Calculated properties

crystal  case  theory  remark  result
Al₃Ta(110) slab with one I atom substituted at the Ta site 4.0 Å below its Al-terminated surface  I does not stay on-site when relaxed  rev-vdW-DF2  a host atom moved far off its site  height of the iodine atom over the uppermost atoms of the pristine surface -2.75 angstrom; I offset from the lattice site 1.23 angstrom; d_min(I–Al) 2.77 angstrom; d_min(I–Ta) 3.00 angstrom; q_Bader(I) -1.04 e; max. host atom displacement 1.23 angstrom
single iodine atom substituted into the tungsten lattice 4.4 Å beneath the (110) face  -  rev-vdW-DF2  -  height of the iodine atom over the uppermost atoms of the pristine surface -4.47 angstrom; I offset from the lattice site 0.05 angstrom; d_min(I–W) 2.74 angstrom; q_Bader(I) -0.42 e; max. host atom displacement 0.10 angstrom
Al-terminated Al₃Ti(110) slab with one I atom substituted for Al in its uppermost atomic plane  I does not stay on-site when relaxed  rev-vdW-DF2  -  height of the iodine atom over the uppermost atoms of the pristine surface 1.53 angstrom; I offset from the lattice site 2.06 angstrom; d_min(I–Al) 2.61 angstrom; d_min(I–Ti) 3.03 angstrom; q_Bader(I) -0.69 e; max. host atom displacement 0.22 angstrom
substitutional I at the Al site 4.2 Å below the Al/Ni-terminated NiAl(110) surface  -  rev-vdW-DF2  -  height of the iodine atom over the uppermost atoms of the pristine surface -4.06 angstrom; I offset from the lattice site 0.10 angstrom; d_min(I–Ni) 2.61 angstrom; d_min(I–Al) 2.96 angstrom; q_Bader(I) -0.29 e; max. host atom displacement 0.23 angstrom